crystal, space group, case, functional, remark, result
Ti2MnGa(101) surface, P4/mmm, "top layer Ti, then Ga and, on the other side, top layer Mn, then Ti", r²SCAN, -, avg. surface energy γ_s 2.44 J/m2; mean tensile surface stress τ (in-plane average) 2.2 N/m
MgGa2F6(31-1) surface, C2/c, "top layer a half-occupied layer of F, then F, a half-occupied layer of F and F", r²SCAN, -, computed E_g(surface) 4.38 eV
Ba2TaO4, I4/mmm, -, r2SCAN+rVV10, -, layer thickness between outermost atomic planes 4.24 Å; monolayer strain on release from the crystal 0.9 %; bulk layer spacing d 9.47 Å; nearest atom-pair distance across the interlayer gap 5.26 Å
monoclinic HfO2, -, (Si_Hf–Ba_Hf) defect complex, HSE, -, net spin moment at charge -2 0 μB
Gd0.25Sc0.75AlO3, Pnma, random alloy, r²SCAN, -, formation energy from the elements -3.55 eV/atom
ScMnGe(10-10) surface, P-62m, "top layer Ge, then Sc and, on the other side, top layer Mn, then ScMnGe, Mn, Ge and Sc", r²SCAN, -, avg. surface energy γ_s 1.65 J/m2; mean tensile surface stress τ (in-plane average) 0.7 N/m
C16H17N3O4, P-1, "Va_O defect, 2i site at (0.39, 0.95, 0.74), in equilibrium with the host's decomposition products", r2SCAN+rVV10 with HSE06 band edges, "Its formation energy is below zero at every Fermi level, so either the crystal takes up this defect in bulk, or a competing phase that would limit it isn't listed", defect formation energy at mid-gap -0.81 eV
anti-Ruddlesden–Popper Ca4Bi2O, -, "Li_Ca defect, 4c position, (x, y, z) = (0, 0.5, 0)", DD-RSH-CAM, -, acceptor level (1-/0) above E_v 0.00 eV; acceptor level (1-/0) below E_c 1.55 eV
Pb0.233Sc0.767Se, Imm2, random alloy, r2SCAN+rVV10, "The cell didn't keep the structure that is given, since its atoms moved up to 3.8 Å from their sites and it was strained by 18%, so its values are those of a distorted form", mean Pb–Se bond distance in the given structure 4.76 Å; mean Sc–Se bond distance in the given structure 4.23 Å
monoclinic AlNbO4, C2/m, Nb_i defect, DD-RSH-CAM, -, transition level (4+/5+) above E_v 2.53 eV; transition level (4+/5+) below E_c 4.12 eV; transition level (3+/4+) above E_v 3.21 eV; transition level (3+/4+) below E_c 3.43 eV; triple donor level (2+/3+) above E_v 4.59 eV; triple donor level (2+/3+) below E_c 2.06 eV
beta-Ga2O3, -, (Zr_Ga–F_O) defect complex, HSE, F_O–Zr_Ga(0) has rearranged away from the named sites; at or just beyond a band edge in HSE06, transition level (0/2+) above E_v 4.20 eV; transition level (0/2+) below E_c -0.02 eV
sphalerite (ZnS), -, "Va_Zn defect, in the growth limit that most favours this defect", r2SCAN with HSE06 band edges, further charges may be stable, charge-state +4 formation energy (E_F at the VB maximum) 2.04 eV; charge-state +3 formation energy (E_F at the VB maximum) 1.76 eV; charge-state +2 formation energy (E_F at the VB maximum) 1.73 eV; charge-state 0 formation energy (E_F at the VB maximum) 2.83 eV; charge-state -1 formation energy (E_F at the VB maximum) 3.30 eV; charge-state -2 formation energy (E_F at the VB maximum) 4.55 eV
Na2CuH3, Cmce, "Sr_Na defect, Wyckoff position 8f (0, 0.05, 0.15), chemical potentials set by the host's decomposition products", r2SCAN with HSE06 band edges, further charges may be stable, charge-state +1 formation energy (E_F at the VB maximum) -0.87 eV; charge-state -1 formation energy (E_F at the VB maximum) 5.69 eV
Sr2Sn, Pnma, "Na_Sr defect, 4c position, (x, y, z) = (0.15, 0.25, 0.57)", HSE, -, acceptor level (1-/0) above E_v 0.01 eV; acceptor level (1-/0) below E_c 0.58 eV
BaV13O18, P1, -, r2SCAN+U, -, V–O nearest-neighbor distance 1.96 Å; Ba–O nearest-neighbor distance 2.93 Å
Mg3TeO6, R-3, Li_Mg defect, r2SCAN with HSE06 band edges, -, zero-phonon line for electron capture in charge state 0 3.37 eV; Franck–Condon shift for electron capture at charge 0 1.40 eV; average vibrational quantum for electron capture by a centre of charge 0 61 meV; lower bound on the Huang–Rhys factor S for electron capture in charge state 0 23.1; classical barrier for electron capture by multiphonon emission at a center of charge 0 0.70 eV; peak photon energy emitted if electron capture by the 0 charge state is radiative 1.98 eV